DFT results

## cubic Sc2O3 [Ia-3], La on Sc's site, on the 8a site with 6 O neighbours at a mean 2.12 Å
r²SCAN results
Bader charge of the La atom in charge state +2: 2.11 e